Simulation summary

Q: What does MACE-MPA-0 (machine-learned potential) give for Sn2Ge2TeSe3 (Cm)?
A: The elastic Debye temperature θD is 167.0 K.

Q: What does DFT (PBE) give for L12 Pd3Au (Pm-3m)?
A: The elastic Debye temperature θD is 250.1 K.

Q: What does DFT (PBE) give for Ga2PSb (Pmc21)?
A: The elastic Debye temperature θD is 310.2 K.

Task: estimate the DFT (PBEsol) result for CsRbCd2Br6 (Fm-3m).
Answer: elastic Debye temperature θD 174.2 K